DFT results

Task: estimate the PBE0 result for Sc on Al's site next to a vacancy of N in wurtzite AlN (P63mc).
Answer: binding energy (positive if they attract) (Sc_Al(0) + v_N(+3) → Sc_Al–v_N(+3)) 0.24 eV, binding energy (positive if they attract) (Sc_Al(0) + v_N(+2) → Sc_Al–v_N(+2)) 0.50 eV, binding energy (positive if they attract) (Sc_Al(0) + v_N(+1) → Sc_Al–v_N(+1)) 0.42 eV, binding energy (positive if they attract) (Sc_Al(0) + v_N(0) → Sc_Al–v_N(0)) 1.04 eV, binding energy (positive if they attract) (Sc_Al(0) + v_N(-1) → Sc_Al–v_N(-1)) 1.59 eV and binding energy (positive if they attract) (Sc_Al(0) + v_N(-2) → Sc_Al–v_N(-2)) 1.85 eV

Task: estimate the r2SCAN meta-GGA result for Ga on Si's site next to a vacancy of Si in 4H-SiC (P63mc) (remark: Ga_Si–v_Si can rearrange into a lower defect; v_Si can rearrange into a lower defect).
Answer: binding energy (positive if they attract) (Ga_Si(-1) + v_Si(-1) → Ga_Si–v_Si(-2)) -0.56 eV and binding energy (positive if they attract) (Ga_Si(-1) + v_Si(-2) → Ga_Si–v_Si(-3)) -0.83 eV

Q: What does PBE0 give for La(Hf)-Al(Hf) in HfZrO4 (Pc, no. 7) (an ordered alloy)?
A: The binding energy (positive if they attract) (Al_Hf(-1) + La_Hf(-1) → Al_Hf–La_Hf(-2)) is 0.18 eV.

Q: What does HSE06 hybrid DFT give for C on O's site next to Zn on Ga's site in β-Ga2O3 (C2/m)?
A: The binding energy (positive if they attract) (C_O(+4) + Zn_Ga(-1) → C_O–Zn_Ga(+3)) is 2.27 eV, the binding energy (positive if they attract) (C_O(+1) + Zn_Ga(-1) → C_O–Zn_Ga(0)) is 0.77 eV, the binding energy (positive if they attract) (C_O(0) + Zn_Ga(-1) → C_O–Zn_Ga(-1)) is -0.38 eV and the binding energy (positive if they attract) (C_O(-1) + Zn_Ga(-1) → C_O–Zn_Ga(-2)) is -0.81 eV.

Q: What does PBE0 give for N on O's site next to N on O's site in monoclinic HfO2 (P21/c)?
A: The binding energy (positive if they attract) (N_O(+2) + N_O(+2) → N_O–N_O(+4)) is 3.24 eV, the binding energy (positive if they attract) (N_O(+1) + N_O(+2) → N_O–N_O(+3)) is 3.73 eV, the binding energy (positive if they attract) (N_O(0) + N_O(+2) → N_O–N_O(+2)) is 3.38 eV, the binding energy (positive if they attract) (N_O(-1) + N_O(+2) → N_O–N_O(+1)) is 2.46 eV and the binding energy (positive if they attract) (N_O(-1) + N_O(-1) → N_O–N_O(-2)) is -0.24 eV.

Task: estimate the HSE06 hybrid DFT result for H(i)-B(Si) in zinc-blende SiGe (an ordered alloy) (remark: B_Si–H_i(0) can rearrange into a lower defect; B_Si(-1) can rearrange into a lower defect).
Answer: binding energy (positive if they attract) (Fermi level at the valence band's top) 0.90 eV, binding energy (positive if they attract) (Fermi level at mid-gap) 0.79 eV, binding energy (positive if they attract) (Fermi level at the conduction band's bottom) -0.30 eV and binding energy (positive if they attract) (between neutral defects) 1.70 eV

Q: What does r2SCAN meta-GGA give for In(Si)-Al(Si) in diamond cubic Si (Fd-3m, no. 227)?
A: The binding energy (positive if they attract) (Al_Si(-1) + In_Si(-1) → Al_Si–In_Si(-2)) is -0.70 eV.

Q: What does r2SCAN meta-GGA give for Ti(Zr)-La(Zr) in monoclinic ZrO2 (P2_1/c, no. 14) (remark: the host may rearrange around La_Zr–Ti_Zr(+2); the host may rearrange around La_Zr(+1))?
A: The binding energy (positive if they attract) (La_Zr(+1) + Ti_Zr(+1) → La_Zr–Ti_Zr(+2)) is 0.25 eV.

Task: estimate the HSE06 hybrid DFT result for Ti(Hf)-N(O) in hafnon (HfSiO4).
Answer: binding energy (positive if they attract) (N_O(+3) + Ti_Hf(0) → N_O–Ti_Hf(+3)) 1.50 eV, binding energy (positive if they attract) (N_O(+2) + Ti_Hf(0) → N_O–Ti_Hf(+2)) 0.93 eV, binding energy (positive if they attract) (N_O(+1) + Ti_Hf(0) → N_O–Ti_Hf(+1)) 0.73 eV, binding energy (positive if they attract) (N_O(0) + Ti_Hf(0) → N_O–Ti_Hf(0)) 0.28 eV, binding energy (positive if they attract) (N_O(-1) + Ti_Hf(0) → N_O–Ti_Hf(-1)) 0.66 eV and binding energy (positive if they attract) (N_O(-1) + Ti_Hf(-1) → N_O–Ti_Hf(-2)) -0.40 eV

Q: What does PBE0 give for Zn(Ga)-Hf(In) in InGaZnO4 (P2/m, no. 10) (an ordered alloy)?
A: The binding energy (positive if they attract) (Hf_In(+1) + Zn_Ga(0) → Hf_In–Zn_Ga(+1)) is 0.12 eV and the binding energy (positive if they attract) (Hf_In(+1) + Zn_Ga(-1) → Hf_In–Zn_Ga(0)) is 0.36 eV.

Q: What does r2SCAN meta-GGA give for H(i)-F(i) in c-In2O3 (remark: F_i can rearrange into a lower defect)?
A: The binding energy (positive if they attract) (F_i(-1) + H_i(+1) → F_i–H_i(0)) is 0.84 eV.

Q: What does HSE06 hybrid DFT give for Ge(Si)-Al(Si) in beta-Si3N4 (P6_3/m, no. 176) (remark: Al_Si–Ge_Si(-3) has rearranged away from the named sites; some electrons of Al_Si–Ge_Si(-3) may be the host's own)?
A: The binding energy (positive if they attract) (Al_Si(-1) + Ge_Si(-2) → Al_Si–Ge_Si(-3)) is -0.67 eV.

Task: estimate the r2SCAN meta-GGA result for As on Ge's site next to Sn on Ge's site in diamond-cubic Ge (Fd-3m).
Answer: binding energy (positive if they attract) (As_Ge(+1) + Sn_Ge(0) → As_Ge–Sn_Ge(+1)) 0.12 eV

Q: What does HSE06 hybrid DFT give for C(O)-C(Al) in sapphire (Al2O3) (remark: the host may rearrange around C_Al–C_O(+7); C_Al–C_O(+7) may not be converged; C_O(+6) may not be converged; a level of C_Al–C_O may be missing)?
A: The binding energy (positive if they attract) (C_Al(+1) + C_O(+6) → C_Al–C_O(+7)) is 0.72 eV.

Q: What does PBE0 give for F(i)-Al(Si) in quartz (SiO2) (P3_221, no. 154) (remark: Al_Si–F_i can rearrange into a lower defect; F_i(+1) can rearrange into a lower defect; F_i can rearrange into a lower defect)?
A: The binding energy (positive if they attract) (Al_Si(0) + F_i(+1) → Al_Si–F_i(+1)) is 0.75 eV.

Q: What does HSE06 hybrid DFT give for Li on Ga's site next to Li on Ga's site in wurtzite GaN (P63mc)?
A: The binding energy (positive if they attract) (Li_Ga(-2) + Li_Ga(-1) → Li_Ga–Li_Ga(-3)) is -0.31 eV.

Task: estimate the r2SCAN meta-GGA result for Be on Ga's site next to interstitial Li in zinc-blende GaAs (F-43m).
Answer: binding energy (positive if they attract) (Be_Ga(-1) + Li_i(+1) → Be_Ga–Li_i(0)) 0.31 eV

Q: What does PBE0 give for Y(Zr)-Al(Si) in zircon (ZrSiO4) (remark: the host may rearrange around Al_Si–Y_Zr(+1))?
A: The binding energy (positive if they attract) (Al_Si(+1) + Y_Zr(0) → Al_Si–Y_Zr(+1)) is 0.16 eV.

Task: estimate the HSE06 hybrid DFT result for Si on Al's site next to Si on Al's site in rhombohedral LaAlO3 (R-3c).
Answer: binding energy (positive if they attract) (Si_Al(+1) + Si_Al(+1) → Si_Al–Si_Al(+2)) -0.23 eV

Q: What does r2SCAN meta-GGA give for Be on C's site next to Si on C's site in C (Fd-3m)?
A: The binding energy (positive if they attract) (Be_C(0) + Si_C(0) → Be_C–Si_C(0)) is 2.63 eV, the binding energy (positive if they attract) (Be_C(-1) + Si_C(0) → Be_C–Si_C(-1)) is 0.10 eV and the binding energy (positive if they attract) (Be_C(-2) + Si_C(0) → Be_C–Si_C(-2)) is -2.01 eV.

Task: estimate the PBE0 result for Sb(Ge)-Sb(Ge) in rutile GeO2 (P4_2/mnm, no. 136).
Answer: binding energy (positive if they attract) (Sb_Ge(+1) + Sb_Ge(+1) → Sb_Ge–Sb_Ge(+2)) -0.41 eV

Q: What does HSE06 hybrid DFT give for Cd(In)-Be(In) in ZB InP (remark: the host may rearrange around Be_In–Cd_In(0))?
A: The binding energy (positive if they attract) (Be_In(-1) + Cd_In(-1) + 2 h⁺ → Be_In–Cd_In(0)) is 0.49 eV.

Task: estimate the HSE06 hybrid DFT result for Y(Sn)-Ga(Sn) in tetragonal SnO.
Answer: binding energy (positive if they attract) (Fermi level at the valence band's top) 0.68 eV, binding energy (positive if they attract) (Fermi level at mid-gap) 0.45 eV, binding energy (positive if they attract) (Fermi level at the conduction band's bottom) 0.42 eV and binding energy (positive if they attract) (between neutral defects) 0.80 eV

Task: estimate the r2SCAN meta-GGA result for V(O)-N(O) in cubic Y2O3 (Ia-3, no. 206) (remark: N_O–v_O(+5) may not be converged).
Answer: binding energy (positive if they attract) (N_O(+3) + v_O(+2) → N_O–v_O(+5)) -1.25 eV